Relaxed structures from a DFT study of CHOH adsorbed on Mo(110) precovered with 3.6 PF3 per nm²

They can include metastable forms and reference structures, such as a clean host or a free molecule. Learned potentials proposed many of the starting structures, and made any amorphous part.

A slab (CF12H2Mo64OP4), relaxed in rev-vdW-DF2 with the first 32 atoms held:
84
Lattice="10.9074 0 0 -3.6358 10.2836 0 0 0 22.5" pbc="T T F"
Mo 0 0 6
Mo 2.727 0 6
Mo 5.454 0 6
Mo 8.181 0 6
Mo -0.909 2.571 6
Mo 1.818 2.571 6
Mo 4.545 2.571 6
Mo 7.272 2.571 6
Mo -1.818 5.142 6
Mo 0.909 5.142 6
Mo 3.636 5.142 6
Mo 6.363 5.142 6
Mo -2.727 7.713 6
Mo 0 7.713 6
Mo 2.727 7.713 6
Mo 5.454 7.713 6
Mo 0.909 1.285 8.226
Mo 3.636 1.285 8.226
Mo 6.363 1.285 8.226
Mo 9.089 1.285 8.226
Mo 0 3.856 8.226
Mo 2.727 3.856 8.226
Mo 5.454 3.856 8.226
Mo 8.181 3.856 8.226
Mo -0.909 6.427 8.226
Mo 1.818 6.427 8.226
Mo 4.545 6.427 8.226
Mo 7.272 6.427 8.226
Mo -1.818 8.998 8.226
Mo 0.909 8.998 8.226
Mo 3.636 8.998 8.226
Mo 6.363 8.998 8.226
Mo 0.025 0.017 10.447
Mo 2.726 0.005 10.409
Mo -0.893 2.585 10.448
Mo 2.735 7.717 10.424
Mo 4.556 10.258 10.448
Mo 5.451 -0.001 10.479
Mo 1.835 2.568 10.482
Mo 4.552 2.588 10.461
Mo 7.274 2.564 10.481
Mo 0.9 5.124 10.455
Mo 3.634 5.133 10.476
Mo 6.36 5.141 10.477
Mo 9.081 5.146 10.47
Mo 0.004 7.718 10.483
Mo 5.447 7.717 10.488
Mo 8.156 7.699 10.459
Mo 0.918 1.272 12.619
Mo 6.383 1.287 12.596
Mo 9.132 1.303 12.636
Mo 0 3.848 12.587
Mo 2.723 3.854 12.635
Mo 5.448 3.868 12.649
Mo 8.174 3.879 12.614
Mo -0.927 6.421 12.622
Mo 1.778 6.406 12.64
Mo 4.574 6.439 12.628
Mo 7.329 6.4 12.631
Mo 0.913 8.99 12.618
Mo 3.596 9.014 12.645
Mo 3.664 1.326 12.668
Mo -1.831 8.996 12.66
Mo 6.385 8.973 12.709
C 5.017 8.133 14.126
H 5.117 7.128 14.648
P 4.463 1.891 14.782
P 9.222 2.016 14.845
P 1.674 5.858 14.92
O 4.015 8.884 14.857
P -1.862 8.916 15.018
F 5.062 3.414 15.071
H 4.413 9.716 15.203
F 5.769 1.178 15.43
F 8.296 3.212 15.41
F 2.219 4.413 15.399
F -0.351 2.538 15.551
F 0.288 5.758 15.7
F -2.534 7.689 15.778
F -0.488 8.901 15.826
F -2.551 10.063 15.875
F 8.816 0.976 16.021
F 2.447 6.692 16.021
F 3.607 1.845 16.116

A slab (CF12H2Mo64OP4), relaxed in rev-vdW-DF2 with the first 32 atoms held:
84
Lattice="10.9074 0 0 -3.6358 10.2836 0 0 0 22.5" pbc="T T F"
Mo 0 0 6
Mo 2.727 0 6
Mo 5.454 0 6
Mo 8.181 0 6
Mo -0.909 2.571 6
Mo 1.818 2.571 6
Mo 4.545 2.571 6
Mo 7.272 2.571 6
Mo -1.818 5.142 6
Mo 0.909 5.142 6
Mo 3.636 5.142 6
Mo 6.363 5.142 6
Mo -2.727 7.713 6
Mo 0 7.713 6
Mo 2.727 7.713 6
Mo 5.454 7.713 6
Mo 0.909 1.285 8.226
Mo 3.636 1.285 8.226
Mo 6.363 1.285 8.226
Mo 9.089 1.285 8.226
Mo 0 3.856 8.226
Mo 2.727 3.856 8.226
Mo 5.454 3.856 8.226
Mo 8.181 3.856 8.226
Mo -0.909 6.427 8.226
Mo 1.818 6.427 8.226
Mo 4.545 6.427 8.226
Mo 7.272 6.427 8.226
Mo -1.818 8.998 8.226
Mo 0.909 8.998 8.226
Mo 3.636 8.998 8.226
Mo 6.363 8.998 8.226
Mo 8.204 0.02 10.446
Mo 4.503 2.546 10.418
Mo 1.806 2.573 10.412
Mo 0.015 7.727 10.444
Mo -0.906 2.574 10.481
Mo 7.247 2.574 10.474
Mo 0.909 5.139 10.489
Mo 9.078 5.125 10.451
Mo 3.651 5.154 10.452
Mo 6.358 5.154 10.48
Mo -2.717 7.724 10.457
Mo 2.728 7.691 10.461
Mo 5.456 7.71 10.499
Mo -0.918 10.278 10.481
Mo 1.826 10.273 10.475
Mo 7.264 10.272 10.454
Mo 3.646 1.282 12.589
Mo 6.362 1.314 12.605
Mo 9.058 1.327 12.593
Mo 5.426 3.822 12.644
Mo -0.014 3.859 12.634
Mo 8.179 3.881 12.635
Mo 1.859 6.407 12.615
Mo -1.805 8.991 12.607
Mo 0.889 8.996 12.631
Mo 6.389 9.022 12.626
Mo 0.872 1.235 12.674
Mo 2.725 3.842 12.661
Mo -0.931 6.435 12.651
Mo 7.29 6.391 12.662
Mo 4.503 6.458 12.685
Mo 3.655 8.99 12.654
C 6.566 4.671 14.187
O 6.073 6.085 14.468
P 0.272 0.496 14.8
P 2.919 9.25 14.846
P 2.938 3.656 15.005
P -1.026 6.132 14.979
F 6.72 9.319 15.007
H 6.974 4.286 15.137
F 1.307 9.136 15.143
H 6.38 6.467 15.323
F -1.173 4.665 15.604
F 6.75 0.301 15.696
F 10.157 1.278 15.75
F 3.699 2.42 15.671
F -2.245 6.755 15.838
F 1.639 3.556 15.917
F 3.661 4.791 15.857
F 1.319 0.156 15.952
F 0.121 6.629 15.954
F 3.335 8.245 16.006

A slab (CF12H2Mo64OP4), relaxed in rev-vdW-DF2 with the first 32 atoms held:
84
Lattice="10.9074 0 0 -3.6358 10.2836 0 0 0 22.5" pbc="T T F"
Mo 0 0 6
Mo 2.727 0 6
Mo 5.454 0 6
Mo 8.181 0 6
Mo -0.909 2.571 6
Mo 1.818 2.571 6
Mo 4.545 2.571 6
Mo 7.272 2.571 6
Mo -1.818 5.142 6
Mo 0.909 5.142 6
Mo 3.636 5.142 6
Mo 6.363 5.142 6
Mo -2.727 7.713 6
Mo 0 7.713 6
Mo 2.727 7.713 6
Mo 5.454 7.713 6
Mo 0.909 1.285 8.226
Mo 3.636 1.285 8.226
Mo 6.363 1.285 8.226
Mo 9.089 1.285 8.226
Mo 0 3.856 8.226
Mo 2.727 3.856 8.226
Mo 5.454 3.856 8.226
Mo 8.181 3.856 8.226
Mo -0.909 6.427 8.226
Mo 1.818 6.427 8.226
Mo 4.545 6.427 8.226
Mo 7.272 6.427 8.226
Mo -1.818 8.998 8.226
Mo 0.909 8.998 8.226
Mo 3.636 8.998 8.226
Mo 6.363 8.998 8.226
Mo 2.731 0.008 10.439
Mo 8.18 0.021 10.449
Mo 4.522 2.542 10.429
Mo 9.984 2.562 10.441
Mo 0.927 5.155 10.436
Mo -2.727 7.714 10.41
Mo 2.726 7.691 10.441
Mo 0.003 0.004 10.48
Mo 1.801 2.572 10.483
Mo 7.252 2.585 10.499
Mo -1.806 5.134 10.476
Mo 3.661 5.123 10.506
Mo 6.376 5.157 10.458
Mo -0.003 7.721 10.475
Mo 5.445 7.712 10.492
Mo 1.822 10.27 10.484
Mo 0.901 1.303 12.598
Mo 3.608 1.262 12.604
Mo 6.373 1.286 12.625
Mo 9.081 1.322 12.645
Mo 2.712 3.882 12.623
Mo 8.186 3.893 12.638
Mo -0.918 6.439 12.606
Mo 1.853 6.444 12.61
Mo 7.293 6.388 12.624
Mo 0.929 8.979 12.596
Mo 6.396 9.021 12.566
Mo 0.017 3.899 12.666
Mo 4.491 6.489 12.652
Mo -1.841 8.964 12.653
Mo 3.68 9.071 12.709
Mo 5.409 3.749 12.798
C 6.677 4.804 14.208
O 6.073 6.168 14.444
P 4.701 2.873 14.817
P 4.388 9.74 14.812
F 3.748 1.536 15.027
P 0.094 4.017 15.019
P -1.878 8.845 15.001
F 8.839 0.884 15.07
H 7.119 4.483 15.164
H 6.426 6.664 15.224
F 5.464 8.882 15.671
F 0.807 5.231 15.76
F -2.688 7.671 15.764
F -0.536 8.668 15.836
F 5.782 2.399 15.892
F 0.766 2.853 15.866
F 3.873 3.766 15.852
F -1.264 4.075 15.86
F -2.467 10.037 15.871
F 3.397 9.96 16.035

A slab (CF12H2Mo64OP4), relaxed in rev-vdW-DF2 with the first 32 atoms held:
84
Lattice="10.9074 0 0 -3.6358 10.2836 0 0 0 22.5" pbc="T T F"
Mo 0 0 6
Mo 2.727 0 6
Mo 5.454 0 6
Mo 8.181 0 6
Mo -0.909 2.571 6
Mo 1.818 2.571 6
Mo 4.545 2.571 6
Mo 7.272 2.571 6
Mo -1.818 5.142 6
Mo 0.909 5.142 6
Mo 3.636 5.142 6
Mo 6.363 5.142 6
Mo -2.727 7.713 6
Mo 0 7.713 6
Mo 2.727 7.713 6
Mo 5.454 7.713 6
Mo 0.909 1.285 8.226
Mo 3.636 1.285 8.226
Mo 6.363 1.285 8.226
Mo 9.089 1.285 8.226
Mo 0 3.856 8.226
Mo 2.727 3.856 8.226
Mo 5.454 3.856 8.226
Mo 8.181 3.856 8.226
Mo -0.909 6.427 8.226
Mo 1.818 6.427 8.226
Mo 4.545 6.427 8.226
Mo 7.272 6.427 8.226
Mo -1.818 8.998 8.226
Mo 0.909 8.998 8.226
Mo 3.636 8.998 8.226
Mo 6.363 8.998 8.226
Mo 2.731 0.008 10.439
Mo 8.18 0.021 10.449
Mo 4.522 2.542 10.429
Mo 9.984 2.562 10.441
Mo 0.927 5.155 10.436
Mo -2.727 7.714 10.41
Mo 2.726 7.691 10.441
Mo 0.003 0.004 10.48
Mo 1.801 2.572 10.483
Mo 7.252 2.585 10.499
Mo -1.806 5.134 10.476
Mo 3.661 5.123 10.505
Mo 6.376 5.157 10.458
Mo -0.003 7.721 10.475
Mo 5.445 7.712 10.492
Mo 1.822 10.27 10.484
Mo 0.901 1.303 12.598
Mo 3.609 1.262 12.604
Mo 6.373 1.285 12.625
Mo 9.081 1.322 12.645
Mo 2.712 3.882 12.623
Mo 8.187 3.893 12.637
Mo -0.918 6.439 12.606
Mo 1.853 6.444 12.611
Mo 7.293 6.388 12.624
Mo 0.929 8.979 12.596
Mo 6.396 9.021 12.566
Mo 0.018 3.9 12.667
Mo 4.491 6.489 12.652
Mo -1.841 8.965 12.652
Mo 3.681 9.071 12.709
Mo 5.409 3.75 12.797
C 6.676 4.805 14.207
O 6.07 6.169 14.444
P 4.702 2.873 14.817
P 4.391 9.741 14.812
F 3.747 1.538 15.027
P 0.097 4.041 15.017
P -1.873 8.844 15
F 8.846 0.882 15.07
H 7.119 4.485 15.163
H 6.418 6.662 15.227
F 0.83 5.25 15.747
F 5.463 8.88 15.673
F -2.679 7.669 15.764
F -0.529 8.669 15.833
F 5.782 2.399 15.891
F 0.752 2.874 15.875
F 3.875 3.768 15.851
F -1.258 4.128 15.86
F -2.462 10.035 15.871
F 3.399 9.965 16.035

A slab (CF12H2Mo64OP4), relaxed in rev-vdW-DF2 with the first 32 atoms held:
84
Lattice="10.9074 0 0 -3.6358 10.2836 0 0 0 22.5" pbc="T T F"
Mo 0 0 6
Mo 2.727 0 6
Mo 5.454 0 6
Mo 8.181 0 6
Mo -0.909 2.571 6
Mo 1.818 2.571 6
Mo 4.545 2.571 6
Mo 7.272 2.571 6
Mo -1.818 5.142 6
Mo 0.909 5.142 6
Mo 3.636 5.142 6
Mo 6.363 5.142 6
Mo -2.727 7.713 6
Mo 0 7.713 6
Mo 2.727 7.713 6
Mo 5.454 7.713 6
Mo 0.909 1.285 8.226
Mo 3.636 1.285 8.226
Mo 6.363 1.285 8.226
Mo 9.089 1.285 8.226
Mo 0 3.856 8.226
Mo 2.727 3.856 8.226
Mo 5.454 3.856 8.226
Mo 8.181 3.856 8.226
Mo -0.909 6.427 8.226
Mo 1.818 6.427 8.226
Mo 4.545 6.427 8.226
Mo 7.272 6.427 8.226
Mo -1.818 8.998 8.226
Mo 0.909 8.998 8.226
Mo 3.636 8.998 8.226
Mo 6.363 8.998 8.226
Mo 0.025 0.017 10.447
Mo 2.726 0.005 10.408
Mo -0.894 2.585 10.448
Mo 2.735 7.716 10.424
Mo 4.556 10.258 10.448
Mo 5.45 -0.001 10.479
Mo 1.835 2.568 10.482
Mo 4.552 2.588 10.46
Mo 7.274 2.564 10.481
Mo 0.899 5.124 10.455
Mo 3.634 5.133 10.475
Mo 6.359 5.141 10.477
Mo 9.08 5.146 10.47
Mo 0.004 7.718 10.484
Mo 5.447 7.717 10.488
Mo 8.156 7.699 10.46
Mo 0.918 1.271 12.619
Mo 6.382 1.287 12.596
Mo 9.13 1.302 12.636
Mo 0 3.847 12.587
Mo 2.721 3.855 12.632
Mo 5.447 3.866 12.65
Mo 8.173 3.878 12.615
Mo -0.928 6.421 12.623
Mo 1.779 6.402 12.642
Mo 4.572 6.437 12.628
Mo 7.328 6.4 12.631
Mo 0.912 8.99 12.618
Mo 3.595 9.013 12.645
Mo 3.664 1.327 12.668
Mo -1.834 8.994 12.661
Mo 6.383 8.973 12.708
C 5.016 8.132 14.125
H 5.119 7.128 14.648
P 4.45 1.893 14.788
P 9.22 2.014 14.846
P 1.624 5.879 14.926
O 4.013 8.882 14.858
P -1.901 8.904 15.018
F 5.055 3.413 15.073
H 4.41 9.714 15.204
F 8.296 3.214 15.408
F 5.742 1.175 15.451
F 2.193 4.464 15.451
F -0.354 2.531 15.555
F 0.212 5.751 15.66
F -2.58 7.671 15.762
F -0.539 8.892 15.845
F -2.608 10.045 15.871
F 8.806 0.976 16.02
F 2.328 6.762 16.034
F 3.577 1.859 16.111
